## Ba$_2$GeO$_2$Te$_2$ [#11]
r2SCAN+rVV10 results
mean net atomic charge of Ba from Bader analysis: 1.50 e
mean net atomic charge of Ge from Bader analysis: 1.35 e
mean net atomic charge of O from Bader analysis: -1.36 e
mean net atomic charge of Te from Bader analysis: -0.81 e

## YRh$_5$Sn$_2$ [#71]
DFT-r2SCAN results
mean net atomic charge of Y from Bader analysis: 1.74 e
mean net atomic charge of Rh from Bader analysis: -0.62 e
mean net atomic charge of Sn from Bader analysis: 0.68 e

## Ag$_2$PtF$_8$ [#12]
DFT-r2SCAN results
mean net atomic charge of Ag from Bader analysis: 1.30 e
mean net atomic charge of Pt from Bader analysis: 2.08 e
mean net atomic charge of F from Bader analysis: -0.58 e

## MnScSe$_3$ [#12]
DFT-r2SCAN results
mean net atomic charge of Mn from Bader analysis: 1.21 e
mean net atomic charge of Sc from Bader analysis: 1.78 e
mean net atomic charge of Se from Bader analysis: -1.00 e